At the DFT (PBEsol) level, HAlO2 (Pmn21) shows an energy relative to the Pa-3 phase of -136.5 meV/atom.
According to MACE-MPA-0 (machine-learned potential), fluorite-type RuO2 has an energy relative to the Pa-3 phase of 203.1 meV/atom.
According to r2SCAN meta-GGA, rutile SnO2 (remark: doubtful: it includes the strain energy of another functional's geometry) has an energy relative to the Pa-3 phase of -97.79 meV/atom.
At the PET-MAD-S 1.6+D3(BJ) (machine-learned potential) level, MgF2 (Imma) (started as Imma) shows an energy relative to the Pa-3 phase of 140.1 meV/atom.
According to WC, zincblende CuBr (remark: doubtful: it includes the strain energy of another functional's geometry) has an energy relative to the Pa-3 phase of -30.44 meV/atom.